Simulation summary

With r2SCAN+SOC, we obtain for Al₄Ir₂MoNb in #115 a DOS within ~0.2 eV of EF of 0.546 states/eV per atom.